DFT results

Formula  Case  Method  Remark  Static dielectric constant perpendicular to c at fixed strain  Static dielectric constant along c at fixed strain
wurtzite GaN doped with 16.7% In on the cation sites  (0001) layer biaxially strained by -1%, one Ga40In8N48 quasirandom cell, no configurational averaging  DFT-PBEsol  not checked against measurements  10.48  11.79
wurtzite ZnO with Be on 8.33% of the cation sites  (0001) film at -3% biaxial strain, one quasi-random Zn44Be4O48 cell  DFT (LDA)  not checked against measurements  8.69  9.26
wurtzite Al0.67Sc0.33N doped with 16.7% Ga on the cation sites  (0001) layer biaxially strained by +2%, one Al24Sc16Ga8N48 quasirandom cell, no configurational averaging  DFT-PBEsol  not checked against measurements  10.66  16.26
wurtzite AlN doped with 16.7% B on the cation sites  (0001) layer biaxially strained by -3%, one Al40B8N48 quasirandom cell, no configurational averaging  DFT-r2SCAN  not checked against measurements  7.89  11.01